DFT results

At the r2SCAN level, an Aurivillius-phase Ta₂Bi₂BaO₉(001) slab (space group I4/mmm) (BaO-terminated, with 2 O beneath, from the bulk band edges) shows an E_vac − E_VBM of 3.26 eV.

At the HSE06 level, the (010) surface of Ba2TiSe4 (space group P21/m) (ending in Se over Ba2TiSe2, from the bulk band edges) shows an E_vac − E_VBM of 6.11 eV.

At the r2SCAN level, an orthorhombic PdCa₂O₄(010) slab (space group Pbam) (Ca-terminated, with O beneath, from the bulk band edges) shows an E_vac − E_VBM of 4.48 eV.

At the HSE06 level, a monoclinic FeRbP₂O₇(010) slab (space group P2₁/c) (terminated by a half layer of O, with O, O, O, FePO, P, Rb, O, O, O, O, Rb, P, FePO, O, O, O and 2 O beneath, from the bulk band edges) shows an E_vac − E_VBM of 8.78 eV.